{"formula": "heavily doped ZnTe (F-43m) with 3.12% substitution of Te by Br ([Br] = 5.6×10²⁰ cm⁻³)", "case": "periodic impurity array (q = 0), undoped r2SCAN+rVV10 latt. params., w/o SOC", "xc": "LAK on r2SCAN geometries", "remark": "not checked against measurements", "energy of the conduction valley at L relative to the band edge (undoped host) [eV]": 0.255, "change on doping in the energy of the conduction valley at L relative to the band edge [eV]": 0.214}
{"formula": "hydroxyl-covered anatase TiO₂(001) with a terminal OH density of 4.7 × 10¹⁴ cm⁻²", "case": "surface O atom (bonded to Ti, and to Ti of the adsorbate; 0.1 Å above the adsorbate-free surface's top heavy atom) beside the adsorbed product of the step O-TiF3* + H2O → O-TiF2(OH)* + HF (earlier: TiF4 binds at O-H and loses F as HF), θ = 0.78 nm⁻²", "xc": "r2SCAN ΔSCF on r2SCAN+rVV10 geometries", "remark": "its lab check passed, but had no case like this; the real surface's full reconstruction is left out; the product may have lower forms", "core-level O 1s binding energy (from the vacuum level of the adsorbate-free surface, calibrated to one measured line) [eV]": 535.82, "core-level O 1s binding-energy shift (relative to the substrate's own line) [eV]": 0.17, "initial-state part of the O 1s shift (relative to the substrate's own line) [eV]": -0.21, "final-state (screening) part of the O 1s shift (relative to the substrate's own line) [eV]": 0.38}